Compound; System; Theory; Result
transition state of the gas-phase reaction Si(CH3)2(N(CH3)2)2 + Si(CH3)(OSiH3)3 → Si(CH3)3(N(CH3)2) + Si(OSiH3)3(N(CH3)2); "singlet path; second reactant: a molecular model of a methyl; surface modeled: a low-k organosilicate"; ωB97X-D3(BJ); "bond-breaking Si···N distance 1.98 Å; MBO of the breaking Si–N bond 0.60; bond-breaking Si···C distance 2.47 Å; MBO of the breaking Si–C bond 0.32; incipient Si–C bond distance 2.20 Å; Mayer bond order (MBO) of the Si–C bond being formed 0.66"
the third intermediate in the aqueous cleavage of the Si-N bond of Si(SiH3)(NH2)2-NHSiH3 (a cluster model of silicon-rich nitride) by HF2⁻; "3 further explicit waters, etchant at 1 mol/L, associative path; at this point: adduct"; B3LYP-D4/C-PCM; Si-N bond distance (bond to the leaving group) 2.004 Å